First-principles data

Q: What does r2SCAN+rVV10 give for monoclinic C₂H₂Cl₄ in P2₁/c, #14 (remark: doubtful)?
A: The electron effective mass is 7.53 m_e.

Q: What does DFT (PBEsol) give for SrPb4Se4S in Immm (-2% biaxial strain in the (100) plane)?
A: The electron effective mass is 0.22 m_e.

Task: estimate the r2SCAN meta-GGA result for rhombohedral In₂Al₅P₆As in R3m, #160 (+0.75% biaxial strain parallel to (112̄0)) (remark: doubtful).
Answer: electron effective mass 0.35 m_e

Task: estimate the r2SCAN meta-GGA result for monoclinic BaSiSe₃ in C2/m, #12.
Answer: electron effective mass 0.73 m_e

Task: estimate the mBJ result for rhombohedral ordered ZnS₀.₆Se₀.₄ in R3m, #160 (-1.5% uniaxial strain parallel to [0001]).
Answer: electron effective mass 0.24 m_e

Q: What does SCAN give for Ba2MnB2O6 in C2/m (spins ferromagnetic)?
A: The electron effective mass is 1.46 m_e.

Q: What does r2SCAN meta-GGA give for In6WO12 in R-3?
A: The electron effective mass is 0.27 m_e.

Task: estimate the r2SCAN meta-GGA result for Bi2O3 in P63mc.
Answer: electron effective mass 0.42 m_e